[HSE06] monoclinic Nb2WReS8 in Pm (remark: doubtful: it includes the strain energy of another functional's geometry): relative energy taking the Pmm2 atomic ordering with 0% unlike-species pairs as zero = -120.4 meV/atom